First-principles data

V2PSe2 in R-3m, on the lattice of Ti2PSe2
functional: rev-vdW-DF2
mean distance to the nearest neighbour: 2.446 Å
mean distance from the V site to its 6 nearest neighbours: 2.467 Å